Computed values

When the initial uptake of WCl5 with no inhibitor on clean TiN(100) vs. a-SiO2 with 4.1 OH/nm² (at 10 Pa precursor) is calculated with transition-state theory on rev-vdW-DF2//r2SCAN+rVV10 (no better than guessing on published processes) (remark: this method missed its lab check on sticking probabilities; first steps on ideal surfaces, not a film's selectivity; one patch of a glass that a learned potential made; the slab has a lower form; this approach missed its lab check on selectivity; uptake on TiN(100) may be too high), the log10 of the uptake rate on TiN(100) over that on SiO2 at 250 °C is 1.3, the log10 of the uptake rate on TiN(100) over that on SiO2 at 400 °C is 2.0 and the log10 of the uptake rate on TiN(100) over that on SiO2 at 550 °C is 2.3.